Relaxed structures from a DFT study of interstitial N in Zn2SnO4 (P4122)

They can include metastable forms and reference structures, such as a clean host or a free molecule. Learned potentials proposed many of the starting structures, and made any amorphous part.

A periodic cell (NO64Sn16Zn32, charge -1), relaxed in r2SCAN with forces of up to 0.16 eV/Å left:
113
Lattice="6.133 6.133 -8.6148 6.133 -6.133 -8.6148 -6.133 6.133 -8.6148" pbc="T T T"
Zn 4.704 6.137 -23.701
O 4.532 3.184 -21.631
Zn 6.113 4.768 -21.56
O 4.535 6.052 -21.58
O 7.708 3.229 -21.531
Zn 4.549 7.678 -20.468
Sn 7.615 3.093 -19.475
O 6.177 4.553 -19.473
O 6.202 1.6 -19.426
O 2.909 4.52 -19.45
O 9.033 1.545 -19.326
O 2.886 1.567 -19.282
O 2.893 7.719 -19.306
Zn 4.569 4.537 -18.307
O 8.114 3.264 -17.553
Zn 5.982 1.248 -17.516
O 1.484 0.062 -17.283
O 1.504 2.931 -17.314
O 1.53 6.188 -17.287
O 1.551 9.052 -17.301
O 4.478 0.036 -17.211
O 10.587 0.084 -17.164
Sn 2.974 1.439 -17.191
Sn 9.048 1.483 -17.155
O 4.534 6.178 -17.199
Sn 3.04 7.551 -17.249
O 4.443 2.922 -17.142
Zn 1.523 4.564 -16.155
Zn 1.521 10.712 -16.162
Zn 7.61 4.495 -16.135
O 6.834 2.113 -16.036
O 3.119 1.581 -15.155
O 3.179 7.702 -15.181
Zn 4.846 0.001 -15.132
O -0.093 1.553 -15.109
O 9.349 1.558 -15.09
Sn 4.673 3.049 -15.06
Sn -1.451 3.058 -15.062
Zn -1.433 6.116 -15.082
Zn 4.712 6.129 -15.082
O -0.106 7.69 -15.145
Sn -1.475 9.196 -15.087
O 9.296 -1.592 -14.982
O 3.167 4.547 -15.001
O -0.09 4.574 -15.011
O 6.01 4.607 -15
O -0.103 10.695 -15.04
N 6.056 1.547 -14.877
Zn 1.512 1.578 -14
Zn 1.524 7.694 -14.033
Zn 7.716 1.54 -13.852
O 4.527 -2.92 -13.038
Sn 3.061 -1.378 -13.008
O 4.572 -0.038 -13.011
O -1.604 3.208 -12.985
O 4.497 3.241 -12.961
O -1.603 6.076 -12.967
O 4.522 6.086 -12.98
Sn 9.187 -1.471 -12.903
Zn 6.106 -1.381 -12.921
O 1.53 -0.049 -12.904
Sn 3.031 4.698 -12.939
Zn -0.034 4.76 -12.919
Zn 6.085 4.758 -12.914
O 1.535 6.077 -12.904
O 7.687 -2.953 -12.83
O 7.699 -0.112 -12.796
O 1.529 3.216 -12.841
O 7.693 3.232 -12.792
Zn 4.543 1.567 -11.863
Zn -1.618 7.692 -11.851
Zn 4.534 7.702 -11.854
O 2.951 -1.506 -10.979
O 2.896 4.542 -10.871
Sn 7.521 -3.074 -10.76
O 6.141 -1.583 -10.814
Zn 1.371 -0.016 -10.777
Zn 7.464 -0.021 -10.751
Sn 1.401 3.065 -10.778
O -3.239 4.565 -10.831
O 0.033 4.576 -10.831
O 6.148 4.575 -10.797
Zn 1.436 6.132 -10.818
O 6.153 -4.576 -10.734
O 0.036 1.556 -10.731
O 2.896 1.576 -10.695
O 6.159 1.568 -10.711
Sn 7.524 3.079 -10.744
Zn 4.483 -1.612 -9.68
Zn -1.585 4.536 -9.712
Zn 4.512 4.609 -9.677
O 1.553 6.112 -8.774
O 1.526 0.051 -8.669
O 1.546 2.914 -8.714
Zn 6.029 -4.761 -8.632
O 4.524 0.041 -8.568
Zn -0.022 1.346 -8.626
Sn 3.023 1.412 -8.624
Zn 6.082 1.359 -8.623
O 4.584 -3.242 -8.503
O -1.598 2.905 -8.548
O 4.505 2.924 -8.538
Zn 1.544 4.565 -7.569
O -0.088 1.55 -6.527
O 3.168 1.569 -6.549
Sn -1.452 3.052 -6.479
O 3.176 -1.588 -6.357
O -0.055 4.517 -6.42
O -2.929 4.562 -6.442
Zn 1.516 1.545 -5.384
Sn 3.036 -1.434 -4.294
O 1.534 -0.062 -4.245
Zn 1.343 0.004 -2.153

A periodic cell (NO64Sn16Zn32, charge -1), relaxed in r2SCAN with forces of up to 0.40 eV/Å left:
113
Lattice="6.133 6.133 -8.6148 6.133 -6.133 -8.6148 -6.133 6.133 -8.6148" pbc="T T T"
Zn 4.819 6.142 -23.679
O 4.555 3.233 -21.7
O 4.598 6.061 -21.586
Zn 6.167 4.737 -21.527
O 7.705 3.195 -21.413
O 2.913 4.543 -19.504
O 6.206 4.603 -19.437
O 9.113 1.569 -19.278
Sn 7.562 3.064 -19.281
O 2.954 7.707 -19.308
O 4.969 1.59 -19.171
N 6.345 1.483 -18.924
Zn 4.574 4.579 -18.344
Sn 3.315 1.458 -17.5
O 1.67 2.924 -17.378
O 1.719 0.095 -17.344
O 1.587 6.193 -17.299
Zn 0.025 7.508 -17.258
O 1.6 9.075 -17.333
O 10.849 0.062 -17.17
Zn 0.169 1.388 -17.182
Sn 9.342 1.432 -17.241
O 7.954 2.986 -17.219
O 4.569 6.2 -17.19
Sn 3.08 7.575 -17.228
O 4.63 -0.041 -17.077
O 4.554 3.061 -17.095
Zn 6.364 1.206 -16.992
Zn 1.62 4.534 -16.196
O 3.251 1.572 -15.252
O -0.041 7.708 -15.16
O 3.207 7.712 -15.16
Zn 4.661 0.005 -15.059
O 0.015 1.563 -15.113
O 6.102 1.56 -15.077
O 9.438 1.562 -15.146
Sn -1.36 3.065 -15.074
Sn 4.697 3.06 -15.089
Zn -1.327 6.108 -15.133
Zn 4.76 6.119 -15.097
Sn -1.389 9.23 -15.132
O 9.382 -1.566 -15.01
O 0.011 4.562 -15.037
O 3.217 4.574 -14.984
O 6.086 4.561 -15.016
O 0 10.709 -15.042
Zn 1.666 1.542 -14.046
Zn 7.768 1.562 -14.023
Zn 1.557 7.709 -13.984
O -1.563 6.018 -13.097
O 4.563 -2.932 -13.019
Zn 6.143 -1.337 -12.967
O 4.549 -0.068 -12.975
O -1.534 3.19 -13.012
O 4.567 3.201 -13.015
Zn 6.145 4.742 -12.951
O 4.58 6.064 -12.99
O 7.695 -2.898 -12.887
Sn 3.06 -1.474 -12.898
Sn 9.212 -1.424 -12.947
O 1.6 -0.06 -12.878
O 7.725 -0.044 -12.889
Sn 3.075 4.699 -12.929
Zn 0.031 4.76 -12.925
O 1.584 6.073 -12.879
O 1.619 3.186 -12.849
O 7.735 3.186 -12.85
Zn -1.99 7.668 -12.226
Zn -1.521 1.55 -11.854
Zn 4.6 1.558 -11.857
Zn 4.537 7.685 -11.871
O 6.166 -1.509 -10.854
O -3.165 4.54 -10.89
O 2.943 4.556 -10.859
O -3.49 7.663 -10.877
Sn 7.472 -3.046 -10.797
O 2.934 -1.582 -10.833
Zn 1.404 -0.006 -10.774
Zn 7.548 0.009 -10.786
Sn 1.464 3.047 -10.789
Sn 7.602 3.076 -10.781
O 0.078 4.518 -10.847
O 6.204 4.56 -10.846
O 6.098 -4.539 -10.714
O 0.086 1.552 -10.716
O 2.957 1.566 -10.688
O 6.222 1.577 -10.732
Zn 1.385 6.109 -10.737
Zn 4.569 -1.58 -9.682
Zn -1.525 4.578 -9.705
Zn 4.581 4.601 -9.695
O 1.584 0.06 -8.652
O 1.588 2.906 -8.712
O 4.583 0.064 -8.577
Zn 0.006 1.364 -8.622
Sn 3.078 1.431 -8.619
O 4.569 2.929 -8.566
O 1.803 6.1 -8.577
O 4.692 -3.202 -8.519
O -1.565 2.922 -8.538
Zn -4.521 4.641 -7.588
Zn 1.589 -1.555 -7.503
Zn 1.59 4.509 -7.501
O 3.223 1.606 -6.556
O -0.061 1.561 -6.525
Sn -1.428 3.066 -6.473
O 3.258 -1.601 -6.397
O -2.938 4.527 -6.358
O -0.055 4.565 -6.412
Zn 1.549 1.562 -5.409
Sn 3.082 -1.479 -4.343
O 1.586 -0.09 -4.328
Zn 1.288 0.021 -2.182

A periodic cell (NO64Sn16Zn32, charge +1, atomic moments summing to 1.6 μB), relaxed in r2SCAN with forces of up to 0.28 eV/Å left:
113
Lattice="6.133 6.133 -8.6148 6.133 -6.133 -8.6148 -6.133 6.133 -8.6148" pbc="T T T"
Zn 4.76 6.106 -23.698
O 4.561 3.263 -21.609
O 4.552 6.095 -21.594
Zn 6.128 4.765 -21.539
O 7.711 3.189 -21.426
Zn 4.563 7.69 -20.45
Zn 4.625 2.118 -20.048
O 2.939 4.542 -19.469
O 6.184 4.546 -19.427
O 2.923 1.606 -19.274
O 9.08 1.564 -19.302
Sn 7.636 3.096 -19.343
O 2.912 7.708 -19.303
O 6.264 1.636 -19.19
Zn 4.572 4.612 -18.275
O 1.558 2.924 -17.304
O 7.769 2.938 -17.285
O 1.549 6.192 -17.281
O 1.561 9.063 -17.318
O 10.708 0.038 -17.177
O 4.551 0.055 -17.195
Sn 3.046 1.423 -17.205
Zn 6.155 1.355 -17.182
Sn 9.206 1.403 -17.239
O 4.554 6.212 -17.167
Sn 3.046 7.573 -17.227
O 4.527 2.935 -17.15
Zn 1.566 4.574 -16.157
Zn 7.653 4.587 -16.189
Zn 1.546 10.702 -16.152
Zn -1.385 6.069 -15.265
O 9.337 1.549 -15.16
O 3.203 1.565 -15.153
O 3.183 7.714 -15.158
Zn 4.737 -0.021 -15.084
O -0.058 1.548 -15.126
O 6.051 1.554 -15.147
Sn -1.441 3.025 -15.109
Sn 4.688 3.066 -15.078
Zn 4.747 6.141 -15.075
O -0.09 7.663 -15.122
Sn -1.449 9.185 -15.071
O 3.192 -1.581 -15
O 9.335 -1.587 -14.994
O -0.082 4.553 -15.01
O 3.195 4.551 -14.992
O 6.06 4.565 -15.03
O -0.065 10.675 -15.02
Zn 1.563 1.521 -14.004
Zn 7.665 1.49 -14.04
Zn 1.54 7.673 -13.979
N -1.899 6.244 -13.27
O 4.552 -2.93 -13.011
O 4.555 -0.072 -12.988
O 4.556 3.198 -13.009
O -1.587 3.252 -13.027
Zn 0.104 4.549 -12.967
O 4.549 6.085 -12.983
Sn 3.059 -1.446 -12.933
Zn 6.117 -1.399 -12.928
Sn 9.184 -1.415 -12.934
O 1.557 -0.078 -12.867
O 7.674 -0.073 -12.863
O 7.632 3.108 -12.852
Sn 3.08 4.688 -12.919
Zn 6.065 4.748 -12.912
O 1.551 6.021 -12.881
O 7.721 -2.937 -12.833
O 1.608 3.158 -12.837
O -1.04 6.475 -12.392
Zn 4.566 1.537 -11.858
O 2.941 -1.552 -10.857
O -3.215 4.54 -10.931
O 0.055 4.543 -10.86
O 2.923 4.552 -10.856
Sn 7.548 -3.062 -10.764
O 6.186 -1.566 -10.827
Zn 1.353 0.01 -10.784
Zn 7.493 -0.003 -10.764
Sn 7.54 3.048 -10.761
Sn 1.443 3.058 -10.757
O 6.185 4.556 -10.833
Zn 1.353 6.135 -10.787
O 6.209 -4.588 -10.729
O 0.047 1.574 -10.724
O 2.92 1.574 -10.7
O 6.172 1.554 -10.711
Zn 4.573 -1.582 -9.71
Zn -1.57 4.575 -9.718
Zn 4.569 4.56 -9.697
O 1.55 0.069 -8.692
O 1.562 2.93 -8.702
O -4.569 6.173 -8.689
O 1.575 6.167 -8.677
Zn 6.132 -4.781 -8.631
O 4.549 0.059 -8.615
Zn -0.012 1.391 -8.617
Sn 3.048 1.446 -8.647
Zn 6.126 1.399 -8.624
O 4.574 -3.23 -8.549
O -1.598 2.933 -8.541
O 4.554 2.917 -8.534
Zn 1.552 4.564 -7.533
O 3.174 1.587 -6.584
O -0.068 1.566 -6.52
Sn -1.444 3.063 -6.468
O 3.182 -1.624 -6.429
O -0.067 4.561 -6.412
Zn 1.549 1.555 -5.384
Sn 2.905 -1.584 -4.391
O 1.517 -0.109 -4.288
Zn -1.549 1.561 -3.233
Zn 1.389 -0.018 -2.177

A periodic cell (NO64Sn16Zn32, charge +1, atomic moments summing to 1.6 μB), relaxed in r2SCAN with forces of up to 0.54 eV/Å left:
113
Lattice="6.133 6.133 -8.6148 6.133 -6.133 -8.6148 -6.133 6.133 -8.6148" pbc="T T T"
Zn 4.838 6.09 -23.903
N 5.179 6.27 -21.866
O 4.568 3.261 -21.635
Zn 6.298 4.569 -21.631
O 7.753 3.17 -21.463
O 4.197 6.311 -21.037
O 2.903 4.507 -19.495
O 6.195 4.563 -19.504
Sn 7.579 3.066 -19.377
O 2.92 1.569 -19.313
O 6.198 1.572 -19.344
O 9.059 1.576 -19.311
O 2.876 7.744 -19.25
Zn 4.579 4.576 -18.339
O 1.582 0.06 -17.306
O 7.709 0.065 -17.295
O 1.584 2.925 -17.327
O 7.708 2.93 -17.314
O 1.554 6.172 -17.288
O 1.548 9.053 -17.303
O 4.577 0.069 -17.179
O 10.702 0.063 -17.248
Sn 3.078 1.44 -17.238
Zn 6.138 1.38 -17.235
Sn 9.197 1.447 -17.245
O 4.565 2.929 -17.165
O 4.546 6.191 -17.204
Sn 3.034 7.557 -17.2
Zn 1.555 4.558 -16.154
O 9.38 1.54 -15.16
O -0.011 1.588 -15.216
O 3.22 1.572 -15.171
O 3.211 7.702 -15.152
Zn 4.776 -0.001 -15.086
O 6.091 1.562 -15.137
Sn -1.419 3.057 -15.089
Sn 4.711 3.059 -15.093
Zn -1.378 6.114 -15.082
Zn 4.744 6.111 -15.092
O -0.065 7.68 -15.122
Sn -1.428 9.176 -15.107
O -0.025 10.65 -15.086
O 9.391 -1.525 -14.973
O 3.207 4.545 -15.008
O -0.059 4.559 -15.022
O 6.075 4.564 -15.03
Zn 1.57 1.546 -14.007
Zn 7.705 1.544 -14.002
Zn 1.564 7.655 -14.011
O 4.579 -2.947 -13.022
O 4.592 -0.058 -12.988
O -1.566 3.249 -13.012
O 4.559 3.195 -13.019
O -1.583 6.089 -12.985
O 4.558 6.058 -12.993
O 7.657 -3.01 -12.854
Sn 9.085 -1.567 -12.943
Sn 3.123 -1.454 -12.926
Zn 6.108 -1.388 -12.923
O 1.636 -0.087 -12.888
O 7.689 -0.105 -12.892
Sn 3.063 4.681 -12.942
Zn 6.121 4.737 -12.934
Zn -0.001 4.772 -12.927
O 1.567 6.058 -12.873
O 1.579 3.19 -12.836
O 7.722 3.186 -12.837
Zn 4.577 1.553 -11.854
Zn 4.565 7.665 -11.863
Zn -1.56 7.684 -11.836
Zn -1.583 2.038 -11.501
O 2.936 -1.584 -10.863
O -3.191 4.53 -10.863
O 2.936 4.568 -10.867
Sn 7.538 -3.089 -10.766
O 6.183 -1.577 -10.834
Zn 1.379 0.002 -10.812
Zn 7.506 -0.016 -10.775
Sn 1.473 3.086 -10.76
Sn 7.533 3.074 -10.761
O 0.055 4.553 -10.824
O 6.188 4.573 -10.837
Zn 1.378 6.137 -10.782
O 6.18 -4.588 -10.726
O 6.188 1.549 -10.72
O 0.088 1.597 -10.686
O 2.931 1.57 -10.693
Zn 4.571 -1.555 -9.695
Zn -1.557 4.602 -9.677
Zn 4.573 4.553 -9.725
Zn 6.148 -4.733 -8.664
O 1.564 0.05 -8.691
O 1.604 2.943 -8.693
O 4.559 0.055 -8.558
Zn -0.001 1.354 -8.617
Sn 3.06 1.425 -8.625
Zn 6.127 1.356 -8.623
O 4.548 -3.203 -8.543
O -1.597 2.923 -8.55
O 4.551 2.922 -8.546
Zn -4.52 4.572 -7.579
Zn 1.565 4.591 -7.554
Zn 1.555 -1.555 -7.542
O -0.068 1.543 -6.551
O 3.196 1.587 -6.549
Sn -1.417 3.061 -6.481
O 3.205 -1.594 -6.387
O -2.902 4.548 -6.388
O -0.037 4.555 -6.417
Zn 1.533 1.498 -5.421
Sn 3.051 -1.426 -4.323
O 1.549 -0.077 -4.26
Zn 1.39 -0.01 -2.164

A periodic cell (NO64Sn16Zn32, charge +1, atomic moments summing to 1.6 μB), relaxed in r2SCAN with forces of up to 0.23 eV/Å left:
113
Lattice="6.133 6.133 -8.6148 6.133 -6.133 -8.6148 -6.133 6.133 -8.6148" pbc="T T T"
Zn 4.749 6.166 -23.682
O 6.059 4.593 -23.649
O 4.539 3.215 -21.611
O 4.556 6.085 -21.595
O 7.675 3.217 -21.466
Zn 6.121 4.771 -21.534
O 2.92 4.575 -19.457
Sn 7.527 3.064 -19.393
O 6.173 4.582 -19.437
O 2.929 1.579 -19.282
O 6.181 1.567 -19.312
O 9.068 1.61 -19.291
O 2.934 7.726 -19.296
Zn 4.566 4.591 -18.295
O 1.563 0.089 -17.278
O 7.678 0.086 -17.28
O 1.574 2.959 -17.313
O 7.72 2.956 -17.319
O 1.622 6.246 -17.26
O 1.64 9.126 -17.308
O 4.551 0.083 -17.163
O 10.677 0.05 -17.166
Zn 6.116 1.401 -17.216
Sn 9.18 1.434 -17.218
Sn 3.06 1.467 -17.208
O 4.588 6.201 -17.164
Sn 3.12 7.594 -17.234
O 4.555 2.948 -17.134
Zn 0.171 7.748 -17.135
Zn 1.563 4.608 -16.143
O 9.338 1.612 -15.156
O 3.225 7.729 -15.153
Zn 4.743 0.028 -15.067
O -0.062 1.586 -15.129
O 3.203 1.599 -15.141
O 6.071 1.579 -15.122
Sn -1.42 3.097 -15.069
Sn 4.707 3.085 -15.062
Zn 4.772 6.141 -15.068
O -0.038 7.757 -15.085
Sn -1.443 9.236 -15.052
O 3.208 -1.559 -15.003
O 9.32 -1.579 -14.988
O 6.062 -1.537 -14.992
O 3.215 4.572 -14.982
O 6.088 4.578 -15.012
O -0.014 4.561 -14.928
Zn -1.281 6.208 -14.81
Zn 1.552 1.585 -13.993
Zn 7.689 1.565 -14
Zn 1.607 7.703 -13.966
O 4.532 -2.916 -12.986
Sn 3.028 -1.42 -12.958
O 4.544 -0.054 -12.952
O -1.588 3.212 -12.998
O 4.561 3.215 -12.989
O 4.572 6.076 -12.973
Sn 9.186 -1.414 -12.91
Zn 6.131 -1.349 -12.924
O 1.544 -0.038 -12.87
Sn -3.068 4.695 -12.914
Zn 0.013 4.722 -12.867
Sn 3.072 4.708 -12.915
Zn 6.134 4.767 -12.918
O -1.565 6.073 -12.867
O 7.732 -2.935 -12.844
O 7.691 -0.037 -12.844
O 1.585 3.217 -12.822
O 7.707 3.212 -12.839
O 1.572 6.084 -12.849
Zn 4.574 7.674 -11.853
Zn -1.561 1.567 -11.846
Zn 4.578 1.564 -11.821
Zn -1.569 7.728 -11.801
O 2.861 -1.596 -10.908
O 6.209 -1.591 -10.856
Sn 7.596 -3.076 -10.775
Zn 1.347 0.018 -10.772
Sn 1.409 3.095 -10.767
Sn 7.579 3.073 -10.776
O -3.211 4.564 -10.846
O 0.051 4.589 -10.8
O 2.921 4.571 -10.839
O 6.197 4.569 -10.81
Zn 1.38 6.15 -10.762
O 6.187 -4.551 -10.711
Zn 7.499 0.007 -10.721
O 0.051 1.587 -10.705
O 2.902 1.621 -10.668
O 6.187 1.581 -10.643
Zn 4.531 -1.989 -10.023
Zn -1.574 4.604 -9.676
Zn 4.572 4.587 -9.702
N 4.247 -0.207 -9.038
O 1.54 0.106 -8.652
O 1.539 3.006 -8.68
Zn 6.126 -4.766 -8.609
Zn -0.026 1.402 -8.612
Sn 2.958 1.552 -8.601
O 4.567 -3.243 -8.534
O 4.572 2.873 -8.521
O -1.55 2.95 -8.514
O 5.237 -0.181 -8.267
Zn 1.566 -1.54 -7.536
Zn -4.572 4.631 -7.524
Zn 1.531 4.642 -7.507
O 3.262 1.521 -6.564
O -0.043 1.586 -6.503
O 3.249 -1.518 -6.384
Sn -1.422 3.082 -6.438
Zn 1.562 1.551 -5.371
O 1.576 -0.056 -4.245
Zn 1.38 0.006 -2.141

A periodic cell (NO64Sn16Zn32, charge +3), relaxed in r2SCAN with forces of up to 0.41 eV/Å left:
113
Lattice="6.133 6.133 -8.6148 6.133 -6.133 -8.6148 -6.133 6.133 -8.6148" pbc="T T T"
Zn 4.775 6.153 -23.689
O 6.084 4.575 -23.639
O 4.553 3.211 -21.592
O 4.564 6.069 -21.601
O 7.688 3.195 -21.464
Zn 6.133 4.771 -21.511
O 2.873 4.625 -19.465
Sn 7.543 3.058 -19.385
O 6.195 4.583 -19.415
O 2.923 1.582 -19.304
O 6.192 1.559 -19.317
O 9.078 1.601 -19.3
O 2.873 7.651 -19.293
Zn 4.555 4.561 -18.323
O 1.566 0.06 -17.307
O 7.691 0.071 -17.294
O 1.581 2.886 -17.329
O 7.725 2.941 -17.315
Sn 3.168 7.719 -17.284
O 1.62 9.086 -17.337
O 4.574 0.069 -17.168
O 10.698 0.059 -17.157
Sn 3.081 1.419 -17.237
Zn 6.131 1.396 -17.23
Sn 9.186 1.425 -17.227
O 4.538 2.941 -17.151
N 0.017 5.305 -17.232
O 1.085 6.032 -17.16
O 4.474 6.205 -17.202
Zn 1.572 4.098 -15.834
O 3.187 1.6 -15.164
O 9.338 1.581 -15.158
O -0.076 7.711 -15.166
O 3.17 7.713 -15.238
Zn 4.746 0.014 -15.076
O -0.044 1.607 -15.127
O 6.07 1.562 -15.145
Sn -1.468 3.063 -15.053
Sn 4.718 3.06 -15.078
Zn 4.72 6.127 -15.093
O 6.065 -1.56 -15.026
O 3.216 4.543 -14.968
O 6.067 4.585 -15.049
Sn -1.433 9.236 -15.017
O -0.077 4.567 -14.923
Zn -1.359 6.201 -14.847
Zn 1.565 1.527 -13.979
Zn 7.686 1.585 -14.05
Zn 1.568 7.675 -13.99
O 4.537 -2.947 -13.019
Sn 3.044 -1.448 -12.96
Zn 6.133 -1.404 -12.992
O 4.555 -0.077 -12.976
O 7.695 -0.06 -12.968
O -1.603 3.193 -12.986
O 4.574 3.198 -13
Zn 6.131 4.772 -12.955
O 4.562 6.071 -13.005
O 7.733 -2.94 -12.862
Sn 9.199 -1.433 -12.936
O 7.71 3.212 -12.867
Sn -3.066 4.701 -12.915
Zn -0.001 4.731 -12.855
Sn 3.084 4.686 -12.895
O -1.564 6.073 -12.881
O 1.574 6.059 -12.873
O 1.568 -0.062 -12.846
O 1.595 3.184 -12.827
Zn -1.526 1.54 -11.869
Zn 4.564 1.543 -11.864
Zn 4.567 7.659 -11.87
Zn -1.558 7.715 -11.797
Zn 7.491 0.068 -11.002
O 2.913 -1.588 -10.883
O 6.207 -1.565 -10.922
O -3.208 4.536 -10.852
Sn 7.596 -3.068 -10.795
Zn 1.409 -0.008 -10.757
Sn 1.415 3.072 -10.771
Sn 7.562 3.097 -10.825
O 2.921 4.55 -10.837
O 0.064 4.573 -10.823
O 6.18 4.572 -10.826
Zn 1.386 6.145 -10.772
O 6.176 -4.528 -10.723
O 0.063 1.548 -10.685
O 6.201 1.574 -10.682
O 2.962 1.578 -10.614
Zn 4.554 -2.029 -10.01
Zn -1.547 4.64 -9.714
Zn 4.56 4.642 -9.717
O 5.061 -0.139 -8.689
O 1.516 2.988 -8.687
Zn 6.133 -4.773 -8.617
O 1.658 0.068 -8.648
Zn 0 1.331 -8.617
Sn 2.955 1.59 -8.566
Zn 6.133 1.813 -8.617
O 4.557 -3.245 -8.519
O 4.511 2.949 -8.51
O -1.517 2.987 -8.548
Zn 1.574 -1.575 -7.526
Zn -4.561 4.644 -7.517
Zn 1.542 4.639 -7.521
O 3.26 1.52 -6.556
O -0.065 1.548 -6.549
Sn -1.418 3.07 -6.461
O 3.257 -1.505 -6.386
O -2.921 4.549 -6.4
O 3.204 4.538 -6.384
Zn 1.523 1.541 -5.367
O 1.567 -0.064 -4.25
Zn 1.355 0.018 -2.16

A periodic cell (NO64Sn16Zn32, atomic moments summing to 0.7 μB), relaxed in r2SCAN with forces of up to 0.36 eV/Å left:
113
Lattice="6.133 6.133 -8.6148 6.133 -6.133 -8.6148 -6.133 6.133 -8.6148" pbc="T T T"
Zn 4.76 6.183 -23.672
O 6.057 4.593 -23.643
O 4.533 3.184 -21.634
O 4.562 6.027 -21.574
O 7.697 3.226 -21.466
Zn 6.131 4.746 -21.544
Zn 4.49 7.413 -20.203
O 2.926 4.556 -19.476
Sn 7.562 3.066 -19.396
O 6.186 4.564 -19.44
O 2.927 1.577 -19.316
O 6.195 1.556 -19.346
O 9.049 1.58 -19.315
O 2.794 7.646 -19.213
Zn 4.569 4.571 -18.306
O 1.585 0.056 -17.295
O 7.693 0.067 -17.284
O 1.6 2.939 -17.337
O 7.715 2.932 -17.325
O 1.534 6.197 -17.251
O 1.526 9.063 -17.279
O 4.569 0.061 -17.192
O 10.67 0.058 -17.185
Sn 3.071 1.438 -17.243
Zn 6.129 1.376 -17.236
Sn 9.189 1.438 -17.242
O 4.57 2.926 -17.155
O 4.536 6.204 -17.189
Sn 3.016 7.572 -17.18
Zn 1.634 4.576 -16.183
Zn 1.545 10.72 -16.159
O -0.01 1.563 -15.288
Sn -1.326 3.126 -15.268
O 3.22 1.586 -15.173
O 9.399 1.643 -15.167
Zn 4.764 0.019 -15.087
O 6.102 1.572 -15.134
Sn 4.725 3.068 -15.084
O -0.026 4.67 -15.145
Zn 4.778 6.132 -15.086
Zn -1.433 6.167 -15.079
O -0.084 7.715 -15.112
O 3.205 7.723 -15.134
Sn -1.447 9.226 -15.087
O 3.198 -1.563 -15.008
O 6.068 -1.553 -15.027
O 9.323 -1.559 -15.003
O 3.247 4.572 -14.999
O 6.096 4.574 -15.041
Zn 1.531 1.577 -14.034
Zn 7.726 1.59 -13.983
Zn 1.55 7.722 -14.006
O -0.827 3.023 -13.243
O 4.542 -2.905 -13.018
O 4.56 -0.044 -12.984
O 4.586 3.219 -13.016
Zn 0.077 4.888 -13.025
O -1.577 6.039 -12.978
O 4.586 6.093 -12.98
Sn 9.178 -1.454 -12.935
Sn 3.055 -1.41 -12.946
Zn 6.129 -1.353 -12.931
O 1.551 -0.044 -12.897
O 7.707 -0.048 -12.88
O 1.69 3.203 -12.859
Sn 3.104 4.706 -12.918
Zn 6.124 4.756 -12.918
O 1.614 6.104 -12.882
O 7.69 -2.927 -12.847
O 7.602 3.222 -12.81
N -1.967 2.981 -12.517
Zn 4.547 1.579 -11.86
Zn -1.563 7.68 -11.853
O 2.908 -1.56 -10.878
O 0.034 4.564 -10.871
O 2.902 4.571 -10.852
Sn 7.568 -3.062 -10.777
O 6.194 -1.554 -10.839
Zn 1.396 -0.017 -10.769
Zn 7.475 0.011 -10.755
Sn 1.402 3.059 -10.814
O -3.296 4.593 -10.795
O 6.145 4.589 -10.804
Zn 1.37 6.116 -10.764
O 6.194 -4.563 -10.742
O 0.07 1.516 -10.678
O 2.905 1.58 -10.699
O 6.131 1.568 -10.692
Sn 7.499 3.072 -10.733
Zn 4.558 -1.504 -9.751
Zn -1.586 4.57 -9.717
Zn 4.531 4.571 -9.688
Zn 6.132 -4.829 -8.695
O 4.545 -3.187 -8.651
O 1.568 0.056 -8.651
O 1.552 2.947 -8.727
O 4.522 0.071 -8.571
Zn -0.009 1.369 -8.613
Zn 6.103 1.359 -8.596
Sn 3.036 1.463 -8.633
O -1.613 2.928 -8.537
O 4.528 2.937 -8.529
Zn 1.545 4.577 -7.551
Zn 1.588 -1.565 -7.538
O 3.188 1.59 -6.556
O -0.068 1.581 -6.53
Sn -1.438 3.087 -6.47
O 3.261 -1.619 -6.358
Zn 1.546 1.57 -5.398
Sn 3.013 -1.435 -4.286
O 1.557 -0.046 -4.273
Zn -1.571 1.587 -3.244
Zn 1.364 -0.002 -2.155
